Simulation summary

SiH$_{3}$Cl* → SiH$_{3}$* + Cl* on Br-precovered, Si-terminated TaSi$_{2}$(10$\bar{1}$2) (7.9 Br/nm²), slab area 1.53 × 10⁻¹⁴ cm² per cell
functional: r2SCAN+rVV10//rev-vdW-DF2
remark: the same calculation in rev-vdW-DF2 missed its lab check on clean surfaces' barriers; the layer has a lower arrangement that the search missed; the surface itself rearranges; the layer rearranges into a higher form than its reference, and a lower one may exist; may include a further rebuilding of the surface; it binds differently on the clean surface
change in apparent activation energy relative to the clean surface, both measured from the gas phase: 2.52 eV

reaction Ti(N(CH3)2)2Cl2* → Ti(N(CH3)2)2Cl* + Cl* on Al-terminated γ-TiAl(110) precovered with 3.7 N(CH3)2 per nm², slab area 1.37 × 10⁻¹⁴ cm² per cell
functional: rev-vdW-DF2
remark: this method missed its lab check on clean surfaces' barriers; the program warned about an electronic state; the layer rearranges into a higher form than its reference, and a lower one may exist; it binds differently on the clean surface
change in apparent activation energy relative to the clean surface, both measured from the gas phase: 2.54 eV

the reaction CH3CH2OH* → CH2CH2OH* + H* on Ru(0001) precovered with 2.5 acac per nm², 1.59 nm² cell, acac: acetylacetonate
functional: optB88-vdW//rev-vdW-DF2
remark: the same calculation in rev-vdW-DF2 missed its lab check on clean surfaces' barriers; the clean surface's cell may differ in width
change in apparent activation energy relative to the clean surface, both measured from the gas phase: -0.04 eV

MoCl$_{4}$* dissociation to MoCl$_{3}$* + Cl* on the (110) face of Si-terminated Mo$_{3}$Si carrying 7.4 CH$_{3}$ per nm², slab area 1.35 × 10⁻¹⁴ cm² per cell
functional: optB88-vdW//rev-vdW-DF2
remark: the same calculation in rev-vdW-DF2 missed its lab check on clean surfaces' barriers; the layer has a lower arrangement that the search missed; the layer rearranges into a higher form than its reference, and a lower one may exist; it binds differently on the clean surface
change in apparent activation energy relative to the clean surface, both measured from the gas phase: 4.02 eV

reaction H$_{2}$O* + Br* → HBr* + OH* on Mo(321) precovered with 6.3 Br per nm², slab area 1.11 × 10⁻¹⁴ cm² per cell
functional: rev-vdW-DF2
remark: this method missed its lab check on clean surfaces' barriers; the saddle has no imaginary mode on a rigid slab; the saddle is mainly another motion than the bond's breaking; it binds differently on the clean surface
change in apparent activation energy relative to the clean surface, both measured from the gas phase: 0.93 eV

elementary step Si$_{3}$H$_{8}$* → SiH$_{3}$SiH$_{2}$SiH$_{2}$* + H* on NiSi(111) (Ni/Si termination, CO precoverage 8.6 nm⁻²), slab area 1.16 × 10⁻¹⁴ cm² per cell
functional: optB88-vdW//rev-vdW-DF2
remark: the same calculation in rev-vdW-DF2 missed its lab check on clean surfaces' barriers; the surface itself rearranges; the layer rearranges into a higher form than its reference, and a lower one may exist; the saddle is mainly another motion than the bond's breaking; it binds differently on the clean surface
change in apparent activation energy relative to the clean surface, both measured from the gas phase: 1.09 eV

formation of RhH(PF$_{3}$)$_{3}$* and PF$_{3}$* from RhH(PF$_{3}$)$_{4}$* on rhodium (111) precovered with CO at an areal density of 5.7 × 10¹⁴ cm⁻², slab area 1.57 × 10⁻¹⁴ cm² per cell
functional: optB88-vdW//rev-vdW-DF2
remark: the same calculation in rev-vdW-DF2 missed its lab check on clean surfaces' barriers; it binds differently on the clean surface; the clean surface's value is doubtful
change in apparent activation energy relative to the clean surface, both measured from the gas phase: 0.02 eV

the reaction SiH2Cl2* → SiHCl2* + H* on Ni-terminated δ-Ni2Si(100) (axes b < a < c) precovered with 13.4 Si per nm², 1.05 nm² cell
functional: optB88-vdW//rev-vdW-DF2
remark: the same calculation in rev-vdW-DF2 missed its lab check on clean surfaces' barriers; the surface itself rearranges; it binds differently on the clean surface
change in apparent activation energy relative to the clean surface, both measured from the gas phase: 1.82 eV

the reaction N2O* → NO* + N* on Ir(111) precovered with 3.1 acac per nm², 1.61 nm² cell, acac: acetylacetonate
functional: r2SCAN+rVV10//rev-vdW-DF2
remark: the same calculation in rev-vdW-DF2 missed its lab check on clean surfaces' barriers; the layer has a lower arrangement that the search missed; the barrier may be far too high, as the path may not begin at the reactant's lowest pose; the search may have missed a lower arrangement of the layer; the clean surface's cell may differ in width
change in apparent activation energy relative to the clean surface, both measured from the gas phase: 0.28 eV

surface step H$_{2}$* → 2 H* over Si-terminated CoSi$_{2}$(111) carrying 9.9 Cl per nm², slab area 1.12 × 10⁻¹⁴ cm² per cell
functional: RPBE//rev-vdW-DF2
remark: the layer has a lower arrangement that the search missed; the barrier may be too high, as the path starts above the reactants' lowest state; the surface itself rearranges; counts from the reactant's rearranged layer; the top may be too high, as its layer is in a higher form than the reactant's; may include a further rebuilding of the surface; DFT didn't follow the whole path; the clean surface's value is doubtful
change in apparent activation energy relative to the clean surface, both measured from the gas phase: 1.40 eV

SiH$_{2}$Cl$_{2}$* → SiH$_{2}$Cl* + Cl*, Co/Si-terminated CoSi(100), 1.3 iPr-amd nm⁻² precoverage, 1.56 nm² cell, iPr-amd: N,N'-diisopropylacetamidinate
functional: RPBE//rev-vdW-DF2
remark: the barrier may be too high, as the path starts above the reactants' lowest state; the clean surface's value is doubtful; the clean surface's cell may differ in width
change in apparent activation energy relative to the clean surface, both measured from the gas phase: 0.78 eV

decomposition of surface-bound Si$_{3}$H$_{8}$ to surface-bound SiH$_{3}$SiH$_{2}$SiH$_{2}$ and H on Si-terminated MnP-type RhSi(011) (b < a < c) bearing a Cl precoverage of 8.8 per nm², slab area 1.58 × 10⁻¹⁴ cm² per cell
functional: RPBE//rev-vdW-DF2
remark: the barrier may be too low, as DFT didn't follow the whole path; the clean surface was searched harder than the layer
change in apparent activation energy relative to the clean surface, both measured from the gas phase: 0.82 eV

elementary step H$_{2}$O* → OH* + H* on the Si-terminated (111) surface of NiSi$_{2}$ at a preadsorbed Si coverage of 15.6 nm⁻², slab area 1.15 × 10⁻¹⁴ cm² per cell
functional: r2SCAN+rVV10//rev-vdW-DF2
remark: the same calculation in rev-vdW-DF2 missed its lab check on clean surfaces' barriers; the surface itself rearranges; it binds differently on the clean surface
change in apparent activation energy relative to the clean surface, both measured from the gas phase: 0.05 eV

SiH$_{3}$N(CH$_{3}$)$_{2}$* → N(CH$_{3}$)$_{2}$* + SiH$_{3}$* step on Si-terminated C54 TiSi$_{2}$(111) at an I pre-coverage of 5.9 nm⁻², slab area 1.36 × 10⁻¹⁴ cm² per cell
functional: r2SCAN+rVV10//rev-vdW-DF2
remark: the same calculation in rev-vdW-DF2 missed its lab check on clean surfaces' barriers; the layer has a lower arrangement that the search missed; the surface itself rearranges; it binds differently on the clean surface; the clean surface's value is doubtful
change in apparent activation energy relative to the clean surface, both measured from the gas phase: 0.84 eV

reaction Cu(hfac)(cod)* → Cu(cyclo[CH2CH2CHCHCH2CHCHCH])(hfac)* + H* on Al-terminated θ-CuAl2(001) precovered with 21.9 Cu per nm², 1.83 nm² cell, cod: 1,5-cyclooctadiene, hfac: hexafluoroacetylacetonate
functional: r2SCAN+rVV10//rev-vdW-DF2
remark: the same calculation in rev-vdW-DF2 missed its lab check on clean surfaces' barriers; the barrier may be far too high, as the path may not begin at the reactant's lowest pose; counts from the reactant's rearranged layer; the top may be too high, as its layer is in a higher form than the reactant's; the layer is metastable; it binds differently on the clean surface
change in apparent activation energy relative to the clean surface, both measured from the gas phase: -0.16 eV

reaction H2* → 2 H* on Al-terminated Al3Ta(110) precovered with 8.6 CH3 per nm², slab area 1.4 × 10⁻¹⁴ cm² per cell
functional: rev-vdW-DF2
remark: this method missed its lab check on clean surfaces' barriers; the layer has a lower arrangement that the search missed; the saddle is mainly another motion than the bond's breaking; it binds differently on the clean surface
change in apparent activation energy relative to the clean surface, both measured from the gas phase: -0.31 eV

elementary step Al(C$_{2}$H$_{5}$)$_{3}$* → Al(C$_{2}$H$_{5}$)$_{2}$* + C$_{2}$H$_{5}$* on RhAl(110) (Al/Rh termination) precovered with 9.9 F per nm², slab area 1.01 × 10⁻¹⁴ cm² per cell
functional: rev-vdW-DF2
remark: this method missed its lab check on clean surfaces' barriers; the layer has a lower arrangement that the search missed; the surface itself rearranges; counts from the reactant's rearranged layer; the top may be too high, as its layer is in a higher form than the reactant's; the search may have missed a lower arrangement of the layer; may include a further rebuilding of the surface; it binds differently on the clean surface
change in apparent activation energy relative to the clean surface, both measured from the gas phase: -0.65 eV

the reaction IrF6* → IrF5* + F* on Si-terminated IrSi(011) (axes b < a < c) precovered with 7.6 CH3 per nm², 1.57 nm² cell
functional: optB88-vdW//rev-vdW-DF2
remark: the same calculation in rev-vdW-DF2 missed its lab check on clean surfaces' barriers; the layer rearranges into a higher form than its reference, and a lower one may exist; the clean surface's value is doubtful
change in apparent activation energy relative to the clean surface, both measured from the gas phase: 1.51 eV

TiCl$_{4}$* dissociation to TiCl$_{3}$* + Cl* on the (110) face of Al-terminated Al$_{3}$Ti carrying 5.7 C$_{2}$H$_{5}$ per nm², slab area 1.4 × 10⁻¹⁴ cm² per cell
functional: r2SCAN+rVV10//rev-vdW-DF2
remark: the same calculation in rev-vdW-DF2 missed its lab check on clean surfaces' barriers; the program warned about an electronic state; the layer rearranges into a higher form than its reference, and a lower one may exist; only an estimate, as no saddle converged; it binds differently on the clean surface
change in apparent activation energy relative to the clean surface, both measured from the gas phase: 2.61 eV

reaction Sc(Me-amd)Cp2* → ScCp2* + Me-amd* on Al/Sc-terminated Al3Sc(111) precovered with 6.9 CH3 per nm², 2.03 nm² cell, Me-amd: N,N'-dimethylacetamidinate
functional: RPBE//rev-vdW-DF2
remark: the layer rearranges into a higher form than its reference, and a lower one may exist; DFT didn't follow the whole path; it binds differently on the clean surface; the clean surface's value is doubtful
change in apparent activation energy relative to the clean surface, both measured from the gas phase: 3.46 eV

dissociation of adsorbed SiHCl$_{3}$ into adsorbed SiHCl$_{2}$ and adsorbed Cl on the Si-terminated (011) surface of PtSi (b < a < c setting) precovered with 15.8 Si per nm², slab area 1.58 × 10⁻¹⁴ cm² per cell
functional: optB88-vdW//rev-vdW-DF2
remark: the same calculation in rev-vdW-DF2 missed its lab check on clean surfaces' barriers; the search may have missed a lower arrangement of the layer; the saddle is mainly another motion than the bond's breaking; the clean surface's value is doubtful; it binds differently on the clean surface
change in apparent activation energy relative to the clean surface, both measured from the gas phase: -0.05 eV

the reaction SiH2Cl2* → SiH2Cl* + Cl* on Si-terminated NbSi2(10-12) precovered with 9.1 Cl per nm², 1.53 nm² cell
functional: RPBE//rev-vdW-DF2
remark: the layer has a lower arrangement that the search missed; the surface itself rearranges; counts from the reactant's rearranged layer; the top may be too high, as its layer is in a higher form than the reactant's; the search may have missed a lower arrangement of the layer; may include a further rebuilding of the surface; only an estimate, as no saddle converged; it binds differently on the clean surface
change in apparent activation energy relative to the clean surface, both measured from the gas phase: 2.96 eV

reaction CHC* → CH* + C* on Ru/Si-terminated CsCl-type RuSi(110) precovered with 14.4 Si per nm², slab area 0.97 × 10⁻¹⁴ cm² per cell
functional: r2SCAN+rVV10//rev-vdW-DF2
remark: the same calculation in rev-vdW-DF2 missed its lab check on clean surfaces' barriers; the surface itself rearranges
change in apparent activation energy relative to the clean surface, both measured from the gas phase: 0.20 eV

SiH$_{3}$Cl* → SiH$_{2}$Cl* + H* step on Si-terminated t-MoSi$_{2}$(112) at a (CH$_{3}$)$_{3}$CN precoverage of 2.4 nm⁻², slab area 1.65 × 10⁻¹⁴ cm² per cell
functional: RPBE//rev-vdW-DF2
remark: the clean surface's cell may differ in width; it binds differently on the clean surface
change in apparent activation energy relative to the clean surface, both measured from the gas phase: 0.80 eV